Simulation summary

1. OsHBr2Cl4 (C2/m): mBEEF (remark: doubtful: it includes the strain energy of another functional's geometry) alloy formation enthalpy from the C2/m parent compounds OsHBr6 and OsHCl6 2.945 meV per atom